compound, symmetry, system, functional, remark, result
Ga2TeS, Ima2, +1.5% biaxial strain in the (001) plane, PET-OMat-S (machine-learned potential), -, "energy relative to the unstrained cell 1.093 meV/atom; mean in-plane stress, positive in tension 0.481 GPa"
ScTaCl₈, P2, -1% biaxial strain in the (001) plane, PBE+D3(BJ), -, lowest optical phonon at the zone centre (negative if imaginary) 44.00 cm⁻¹; mean electronic relative permittivity 3.587
Ag2In2TeSe3, Fmm2, -, DFT-PBEsol, -, lattice constant a 8.492 Å; lattice constant b 8.650 Å; lattice constant c 12.46 Å; density 5.879 g/cm³; mean distance to the nearest neighbour 2.621 Å
Heusler MnNi2Ge, Fm-3m, at 5 GPa, DFT-PBE, -, magnetic moment 0.96 μB per atom
monoclinic Cu₂GeS₃, -, -, optB88-vdW, -, volume 19.2 Å³ per atom
LiCuSn₂, P3̄m1, -, MACE-MPA-0 (machine-learned potential), -, formation energy -0.13 eV per atom
CaCd₂As₂, P3̄m1, -1.5% biaxial strain in the (0001) plane, DFT-PBE, -, "energy relative to the unstrained cell 4.508 meV/atom; mean in-plane stress, positive in tension -1.828 GPa"
Ba₃PbO, Pm3̄m, on the lattice of Sr3PbO, DFT-r2SCAN, -, mean distance to the nearest neighbour 2.801 Å; mean distance from the Ba site to its 2 nearest neighbours 2.586 Å
TiTa2Nb3N6, P3m1, -1.6% biaxial strain in the (0001) plane, PET-MAD-S 1.6 (machine-learned potential), -, "energy relative to the unstrained cell 11.35 meV/atom; mean in-plane stress, positive in tension -11.03 GPa"
HfZrC2, R-3m, -, RPBE, -, density of states within about 0.4 eV of the Fermi level 0.152 states/eV per atom
Ta₂O₅, Cmmm, -, MACE-MPA-0+D3(BJ) (machine-learned potential), doubtful, energy relative to the Pmm2 structure -21.38 meV/atom
FeB-type TiSi, Pnma, +1.2% biaxial strain in the (001) plane, DFT-r2SCAN, -, "energy relative to the unstrained cell 3.981 meV/atom; mean in-plane stress, positive in tension 3.810 GPa"
MoTaS₄, -, isolated sheet, DFT-PBE, -, work function 5.95 eV
Co₃Fe, Pm3̄m, -, DFT-PBEsol, -, density of states within about 0.2 eV of the Fermi level 1.075 states/eV per atom; mean Fermi velocity 3.301 10⁵ m/s; spin polarisation near the Fermi level -63.03 %; largest spin moment on one atom 2.591 μB
Ta₄Co₇Cu, C2/m, -, MACE-MPA-0 (machine-learned potential), without LO-TO splitting, highest zone-center phonon 356 cm⁻¹
FeCoNi2, F-43m, at 9 GPa, DFT-PBE, -, volume 10.7 Å³ per atom